DFT results

r²SCAN ΔSCF on r²SCAN+rVV10 geometries gives a C atom (bonded to 2 H and 2 C) of intact adsorbed (2,4-dimethylpentadienyl)(ethylcyclopentadienyl)ruthenium on hydroxylated monoclinic HfO2(-111) surface (2.3 terminal OH/nm², 2.3 bridging OH/nm²) (coverage = 0.76/nm2) (remark: not checked against measurements) a core-level C 1s binding-energy shift (relative to C bonded to 2 H and 2 C in gaseous Ru(EtCp)(dmpd)) of -0.37 eV, an initial-state part of the C 1s shift (relative to C bonded to 2 H and 2 C in gaseous Ru(EtCp)(dmpd)) of 0.59 eV and a final-state (screening) part of the C 1s shift (relative to C bonded to 2 H and 2 C in gaseous Ru(EtCp)(dmpd)) of -0.96 eV.
harmonic transition-state theory on r²SCAN+rVV10//rev-vdW-DF2 gives the detachment of a C atom from a C6* chain to give CCCCC* + C* on CoSi2(111) with Si termination (chain-C6: a chain of bare carbon atoms) (remark: the same calculation in rev-vdW-DF2 missed its lab check on barriers; the surface itself rearranges; a lower minimum than the products' lies just after the saddle) a log10 of the backward rate constant in s⁻¹ (300 °C, per site at unit coverages) of 10.1.
r²SCAN with semicore states predicts that an O atom (bonded to 2 In, 1 Ga and 1 Zn at 1.85 to 2.25 Å) in a-In–Ga–Zn–O with cation ratio In:Ga:Zn = 3:1:1 (defect-free, melt-quenched sample 2) (remark: such values missed their lab check; a learned potential made the glass) has a quadrupole coupling C_Q of ¹⁷O of 3.07 MHz.
optB88-vdW//rev-vdW-DF2 gives Cl atom transfer from adsorbed Si2Cl6 to the Si-terminated NbSi2(10-12) surface, leaving SiCl2SiCl3* (remark: not checked against measurements) a reaction energy (each species adsorbed separately) of -1.23 eV.
RPBE//rev-vdW-DF2 gives the SiH2OC(CH3)(CHC(CH3)(O)) adsorbate on Rh(211) (remark: the same calculation in rev-vdW-DF2 missed its lab check; some starts fell apart, so it may be short-lived) a formation energy (against CH4(g), H2O(g), SiH4(g) and H2(g)) of 4.47 eV.
RPBE + dilute-defect thermodynamics predicts that interstitial Al in AuAl in P21/m (in an open site, not as a dumbbell, lowest such form found, cell with β = 92°) (remark: not checked against measurements) has an effective (Arrhenius) formation energy at 300 °C (stoichiometric crystal) of 1.71 eV, an effective (Arrhenius) formation energy at 300 °C (0.2 at.% excess Al) of 1.37 eV and an effective (Arrhenius) formation energy at 300 °C (0.2 at.% excess Au) of 2.27 eV.
RPBE + harmonic transition-state theory on rescaled r²SCAN geometries and vibrations predicts that migration of the H interstitial in cubic ZrN (zirconium nitride) in Fm-3m, No. 225 (H2 pressure of 1 bar, dilute-solution approximation, neglecting tunneling and compound formation) (remark: not checked against measurements) has a log10 of the permeability in atoms/(m s) (100 °C) of -18.3, a log10 of the permeability in atoms/(m s) (400 °C) of -1.3 and a log10 of the permeability in atoms/(m s) (800 °C) of 6.6.
PBEsol on r²SCAN+rVV10 geometries predicts that the B_Ga–Sc_Ga defect pair at the (10-10) 180° domain wall in wurtzite GaN (zigzag-type IDB*, q = 0, defect coordinates (0.333, 0.667, 0) and (-0.667, -0.333, 0) referred to the non-polar parent structure, defect coverage of one per 99 Å² of wall, planar wall displacement) (remark: not checked against measurements) has a highest overall climb for the wall to pass the defect (easier direction) of 3.554 eV, a highest overall climb for the wall to pass the defect (harder direction) of 3.554 eV and a barrier for the same area of wall without the defect of 3.305 eV.
r²SCAN ΔSCF on r²SCAN+rVV10 geometries predicts that a C atom (in C4H4S; bonded to H and C, and to 3 Ru of the surface) of reacted thiophene (rearranged) on bare Ru(0001) slab (coverage = 0.99/nm2) (remark: not checked against measurements; other products may be lower) has a core-level C 1s binding-energy shift (relative to C bonded to H, C and S in gaseous thiophene, after adding the adsorbate-free surface's work function) of -1.55 eV, an initial-state part of the C 1s shift (relative to C bonded to H, C and S in gaseous thiophene, after adding the adsorbate-free surface's work function) of 1.69 eV and a final-state (screening) part of the C 1s shift (relative to C bonded to H, C and S in gaseous thiophene, after adding the adsorbate-free surface's work function) of -3.24 eV.
LAK on r²SCAN geometries predicts that an O atom (bonded to 2 In, 1 Ga and 1 Zn; 2.76 Å from the defect) at interstitial H (charge -1; as H on metal; nearest metals In at 1.8 Å, Ga at 2.7 Å, Zn at 2.9 Å, Ga at 2.9 Å and In at 2.9 Å) in amorphous InGaZnO4 (cooled at 3 K/ps) (remark: such values missed their lab check; a learned potential made the glass; usually not the lowest form at this charge; includes a lasting rearrangement of the glass) has a quadrupole coupling C_Q of ¹⁷O of -2.39 MHz.
PBEsol ΔSCF on r²SCAN+rVV10 geometries gives an O atom (in C3H5O2; bonded to C; accepting 2 H bonds from O) of reacted EtCOOH (split into C3H5O2 (on Zr) and H (on O)) on OH-terminated m-ZrO2(-111) (4.5 bridging OH nm⁻²) (coverage = 0.75/nm2) (remark: not checked against measurements; other products may be lower) a core-level O 1s binding-energy shift (relative to O bonded to C in gaseous EtCOOH) of -1.74 eV.
r²SCAN ΔSCF on r²SCAN+rVV10 geometries gives a Cl atom (in ClMoO2; bonded to Mo) of the adsorbed product of the step O-SiMe3* + MoO2Cl2 → O-MoO2Cl* + SiMe3Cl (earlier: SiMe3(NMe2) binds at O-H and loses NMe2 as HNMe2) on α-cristobalite SiO2(101) with 4.9 single silanols per nm² (coverage 0.61 per nm²) (remark: its lab check passed, but had no case like this; the product may have lower forms) a core-level Cl 2p3/2 binding energy (from the vacuum level of the adsorbate-free surface, calibrated to one measured line) of 205.49 eV.
ωB97M-V/SMD//B3LYP-D4 with no outer waters gives aqueous-phase [Al(C6H8N3O2)(H2O)3]2+ (octahedral, singlet, ligand bound by 1 amine N, 1 carboxyl O and 1 ring N, protonated at ring N; ligand, in any protonation state: L-histidinate) a HOMO energy of -9.264 eV, a LUMO energy (may be a diffuse state) of 0.406 eV, a continuum solvation energy of -931.9 kJ/mol and a dipole moment (about the center of mass) of 20.88 D.
r²SCAN on r²SCAN+rVV10 geometries gives the reaction B-C + NH3 → B-NH2 + H-C of one molecule with one B-C bond in SiBCN (amorphous, 8 at% H, model formula Si28B24N54C8H10) (local environment of one bond selected as typical: 1.62 Å long, 2 N and 1 C on the attacked B, 3 B and 1 Si on the outgoing C, whose other bonds lie at 104°, 113° and 133° to it) (remark: barely checked against measurements; the glass is a bond-switching model; other bonds change too; this glass's gap and easiest reactions may be those of defects; probably about 0.2 eV too low, to judge by coupled cluster on molecules; includes the molecule's move from another atom, where it may react more easily) an activation barrier (from the molecule's lowest state beside the bond) of 2.91 eV.
PBE0-D3(BJ) predicts that gaseous Ge(vinyl)4 has a dipole moment of 0.17 D, a HOMO energy of -7.58 eV, a calculated HOMO-LUMO gap of 7.02 eV, a zero-point energy of 445.2 kJ/mol, a standard entropy at 298 K of 464 J/(mol K) and a harmonic wavenumber of the strongest infrared band of 609 cm-1.
rev-vdW-DF2 predicts that TiNCl3(ads) → TiNCl2(ads) + Cl(ads) on TiN(100) with mixed N/Ti termination has a Ti-Cl distance in the transition state (breaking bond) of 3.78 Å, a magnitude of the transition state's imaginary frequency (rigid slab) of 46 cm-1, a net Bader charge on the adsorbate in the transition state of -1.39 e and a zero-point correction to the forward barrier of -0.01 eV.